r2SCAN+rVV10 run on NO2F in No. 15, (0 1 0) surface finished: surface formation energy = 0.12 J/m^2
r²SCAN run on Rb3Te in No. 62 finished: elastic shear modulus = 3 GPa, Young's modulus (Y) = 8 GPa
r²SCAN run on HfCo5 in No. 191 finished: volume per atom = 12.7 A^3/atom
r²SCAN run on Pt2TaO6 in P42/mnm finished: theoretical density = 10.74 g cm⁻³, E_compound − E_competing phases = 129 meV per atom, cohesive energy = 5.45 eV atom⁻¹, electronic density of states at the Fermi level N(E_F) = 0.13 per eV per atom
r²SCAN run on GaSiCN in No. 156 finished: formation energy per atom = -0.51 eV atom⁻¹
r²SCAN run on NdCrBeB3 in No. 65, (0 0 1) surface finished: surface formation energy = 1.88 J/m^2
r2SCAN+rVV10, with independent particles run on MgIrBi in No. 216 finished: Im(ñ) of the film at 193 nm = 2.04, real part of the film's complex refractive index at 193 nm = 2.35, absorber thickness for OD = 3 at λ = 193 nm = 51 nm
r2SCAN+U+rVV10 run on AlMoF6 in No. 14 (remark: the magnetic order is undecided) finished: net magnetization = 0.38 μB per atom
HSE06 run on ZnMn2TaON3 in No. 8 finished: maximum local magnetic moment = 3.93 Bohr magnetons, net magnetization = 0.00 T, energy gain of the FM state over the most stable alternative spin configuration = -180 meV per magnetic atom
r2SCAN+rVV10 run on ordered Sb2Se2.5S0.5 in No. 11 finished: formation energy per atom = -0.29 eV atom⁻¹
r²SCAN run on MnGeO4 in Pmn21 finished: maximum local magnetic moment = 2.42 Bohr magnetons, net magnetization = 0.00 T, energy gain of the FM state over the most stable alternative spin configuration = -30 meV per magnetic atom
r²SCAN run on V3B4 in No. 115 finished: formation energy per atom = -0.88 eV atom⁻¹; vs experiment: V3B4 (Immm): formation enthalpy = -486.6 kJ/mol, or -0.72047 eV/atom (298 K)
r²SCAN run on Ba4ZnMo3O12 in Im-3m (remark: the magnetic order is undecided) finished: net magnetization = 0.06 μB per atom
HSE06, on the structure from r2SCAN, of the electrons alone, at long wavelengths run on Ba3NbO6 in No. 1 finished: linear birefringence = 0.300, refraction index = 2.043
r²SCAN run on Y4BiTe3 in Pm-3m, (100) surface finished: surface formation energy = 0.41 J/m^2
a thermal average over PBEsol's bands (fitted to HSE06's) run on NaHoS2 in No. 166, carriers: electrons finished: electron conductivity effective mass (HSE06) = 0.516 mₑ
r²SCAN run on K2Au2Zn in No. 139 finished: volume per atom = 31.4 A^3/atom
r²SCAN run on Cr3MnB8 in No. 6 finished: maximum local magnetic moment = 1.51 Bohr magnetons, net magnetization = 0.00 T, absolute DOS spin polarization at E_F = 0.00 %
r²SCAN run on NaBeP in No. 129 finished: volume per atom = 15.7 A^3/atom
Ziman's formula (on r2SCAN's electron-phonon coupling, with PBEsol's spin-orbit correction) run on BiTh3Te2 in No. 123, spin-orbit: if heavy finished: phonon-limited TCR at room temperature (r2SCAN, including any SOC correction) = 0.343 % per K
PBEsol run on Ta4NbRe3 in No. 123, (1 0 4) surface finished: vacuum work function = 4.76 eV
r²SCAN run on ordered Ga0.5Al1.5Se3 in No. 143 finished: formation energy per atom = -0.92 eV atom⁻¹
r²SCAN run on LiAuGe2Cl6 in No. 148, (21-31) surface finished: surface formation energy = 0.06 J/m^2
r²SCAN run on SmBi in No. 225 finished: intrinsic resistivity at 300 K = 25.8 μΩ·cm